Calculated properties

Hf$_{2}$FeZn (P4/mmm, #123) by r²SCAN => sizes of spin moments (with spin-orbit coupling, Hf) 0.27 μB, sizes of spin moments (with spin-orbit coupling, Fe) 1.64 μB, net spin moment (with spin-orbit coupling) 0.52 μB per formula unit
MnPt$_{14}$Ga (Amm2, #38) by r²SCAN => nearest neighbours (Pt–Ga) 2.66 Å, nearest neighbours (Mn–Pt) 2.67 Å, nearest neighbours (Pt–Pt) 2.72 Å